Calculations on L12 ZrPt3 (+1.5% biaxial strain parallel to (001), zero out-of-plane strain) with MACE-MPA-0 (machine-learned potential) yield an energy relative to the unstrained cell of 11.72 meV/atom and a mean in-plane stress, positive in tension of 7.239 GPa.
With rVV10, we obtain for ordered Hf0.5Zr0.5S2 (space group P2/m) (-2% strain applied along the [010] axis) an energy relative to the unstrained cell of 3.799 meV/atom and a uniaxial stress, positive in tension of -2.670 GPa.
Calculations on Al2NP (space group P3m1) (+1.6% biaxial strain in the (11-20) plane, other dimensions held) with PBEsol yield an energy relative to the unstrained cell of 6.470 meV/atom and a mean in-plane stress, positive in tension of 4.299 GPa.
With vdW-DF-C09, we obtain for B3 MgSe (biaxially strained by -0.8% in the (001) plane) an energy relative to the unstrained cell of 0.477 meV/atom and a mean in-plane stress, positive in tension of -0.364 GPa.
Calculations on AlB2-type MgB2 (+1.5% shear, axes [1-100] and [11-20]) with CHGNet 0.3.0 (machine-learned potential) yield an energy relative to the unstrained cell of 0.398 meV/atom and a shear stress of 0.781 GPa.
Calculations on LiScSn2O6 (space group R3) (-2.4% uniaxial strain along [0001]) with N12 yield an energy relative to the unstrained cell of 4.114 meV/atom and a uniaxial stress, positive in tension of -4.478 GPa.
With PET-OMat-S (machine-learned potential), we obtain for In4AlGaN6 (space group Pm) (-1% strain applied along the [100] axis) an energy relative to the unstrained cell of 0.839 meV/atom and a uniaxial stress, positive in tension of -1.856 GPa.
With PET-OMat-S (machine-learned potential), we obtain for A15 Ta3Sn (biaxially strained by -2.4% in the (001) plane) an energy relative to the unstrained cell of 18.39 meV/atom and a mean in-plane stress, positive in tension of -7.127 GPa.
With BEEF-vdW, we obtain for ScAlN2 (space group R3m) (+1% biaxial strain in the (0001) plane) an energy relative to the unstrained cell of 2.359 meV/atom and a mean in-plane stress, positive in tension of 3.046 GPa.
Calculations on Rh2O3(II)-type Ga2O3 (+1% strain applied along the [001] axis) with MACE-MPA-0 (machine-learned potential) yield an energy relative to the unstrained cell of 0.736 meV/atom and a uniaxial stress, positive in tension of 2.403 GPa.
Calculations on Mn2CoAl (space group F-43m) (biaxially strained by +1.5% in the (110) plane) with HSE06 yield an energy relative to the unstrained cell of 2.963 meV/atom and a mean in-plane stress, positive in tension of 2.673 GPa.
Calculations on Zn4SSe3 (space group P3m1) (-1% biaxial strain in the (0001) plane) with r2SCAN yield an energy relative to the unstrained cell of 1.936 meV/atom and a mean in-plane stress, positive in tension of -1.435 GPa.
With PET-OMAD-S (machine-learned potential), we obtain for ordered PbS0.4Se0.6 (space group I4/mmm) (biaxially strained by +1.5% in the (001) plane) an energy relative to the unstrained cell of 4.946 meV/atom and a mean in-plane stress, positive in tension of 1.857 GPa.
With PBEsol, we obtain for chalcopyrite CuGaSe2 (uniaxially strained by +1.6% along [100], zero transverse strain) an energy relative to the unstrained cell of 1.636 meV/atom and a uniaxial stress, positive in tension of 1.512 GPa.
Calculations on NbCo2Cu (space group Fm-3m) (biaxially strained by +1.5% in the (001) plane) with PET-OMAD-S (machine-learned potential) yield an energy relative to the unstrained cell of 1.081 meV/atom and a mean in-plane stress, positive in tension of 1.357 GPa.
Calculations on Sn3Pt2S8Se2 (space group P3m1) (-1% strain applied along the [11-20] axis) with rVV10 yield an energy relative to the unstrained cell of 0.806 meV/atom and a uniaxial stress, positive in tension of -1.158 GPa.
Calculations on Na2AsPS4 (space group P1) (+1% strain applied along the [001] axis) with PBEsol yield an energy relative to the unstrained cell of 0.103 meV/atom and a uniaxial stress, positive in tension of 0.149 GPa.
With PBEsol, we obtain for SrCa3Te2S2 (space group Cmmm) (+1.5% biaxial strain in the (001) plane, other dimensions held) an energy relative to the unstrained cell of 4.217 meV/atom and a mean in-plane stress, positive in tension of 1.550 GPa.
Calculations on ordered WSe1.5Te0.5 (space group P3m1) (biaxially strained by +1.5% in the (0001) plane) with rVV10 yield an energy relative to the unstrained cell of 5.762 meV/atom and a mean in-plane stress, positive in tension of 2.663 GPa.
Calculations on CeFeGe3 (space group I4mm) (+2% strain applied along the [001] axis) with PBEsol yield an energy relative to the unstrained cell of 2.902 meV/atom and a uniaxial stress, positive in tension of 2.842 GPa.
Calculations on chalcopyrite CuInS2 (space group I-42d) (-3% biaxial strain in the (100) plane) with AM05 yield an energy relative to the unstrained cell of 9.427 meV/atom and a mean in-plane stress, positive in tension of -2.412 GPa.
Calculations on ilmenite-type ZnSnO3 (space group R-3) (+1.2% strain applied along the [0001] axis) with PET-MAD-S 1.6 (machine-learned potential) yield an energy relative to the unstrained cell of 0.932 meV/atom and a uniaxial stress, positive in tension of 2.155 GPa.
With PBEsol, we obtain for sinoite (Si2N2O) (uniaxially strained by -1.5% along [001], zero transverse strain) an energy relative to the unstrained cell of 2.754 meV/atom and a uniaxial stress, positive in tension of -4.617 GPa.
Calculations on chalcopyrite ZnGeP2 (space group I-42d) (biaxially strained by -1.5% in the (001) plane) with PET-OMat-S+D3(BJ) (machine-learned potential) yield an energy relative to the unstrained cell of 3.695 meV/atom and a mean in-plane stress, positive in tension of -2.034 GPa.
Calculations on reidite-type HfSiO4 (biaxially strained by -2.4% in the (110) plane) with MACE-MPA-0 (machine-learned potential) yield an energy relative to the unstrained cell of 14.38 meV/atom and a mean in-plane stress, positive in tension of -9.880 GPa.
With MACE-MPA-0 (machine-learned potential), we obtain for CuIn (space group P6_3/mmc) (-1.5% strain applied along the [1-100] axis) an energy relative to the unstrained cell of 0.313 meV/atom and a uniaxial stress, positive in tension of -0.360 GPa.
With CHGNet 0.3.0 (machine-learned potential), we obtain for ordered In0.5Ga0.5P0.5As0.5 (space group R3m) (biaxially strained by -1.5% in the (0001) plane) an energy relative to the unstrained cell of 1.456 meV/atom and a mean in-plane stress, positive in tension of -0.712 GPa.
With PET-OMat-S+D3(BJ) (machine-learned potential), we obtain for InGa3Te2Se2 (space group R3m) (+0.5% biaxial strain in the (0001) plane) an energy relative to the unstrained cell of 0.343 meV/atom and a mean in-plane stress, positive in tension of 0.385 GPa.
With PET-OMat-S+D3(BJ) (machine-learned potential), we obtain for baddeleyite-type NbNO (space group P2_1/c) (+1.5% biaxial strain parallel to (010), zero out-of-plane strain) an energy relative to the unstrained cell of 7.889 meV/atom and a mean in-plane stress, positive in tension of 7.459 GPa.
With PET-OMat-S (machine-learned potential), we obtain for CrB-type YSi (+1.6% strain applied along the [100] axis) an energy relative to the unstrained cell of 1.930 meV/atom and a uniaxial stress, positive in tension of 1.834 GPa.
Calculations on HfZr2SiC4 (space group P3m1) (biaxially strained by -0.75% in the (11-20) plane) with SevenNet-l3i5+D3(BJ) (machine-learned potential) yield an energy relative to the unstrained cell of 1.042 meV/atom and a mean in-plane stress, positive in tension of -1.469 GPa.
Calculations on In2Al2NP3 (space group Pmm2) (-1.5% strain applied along the [010] axis) with PET-OMAD-S (machine-learned potential) yield an energy relative to the unstrained cell of 1.617 meV/atom and a uniaxial stress, positive in tension of -1.820 GPa.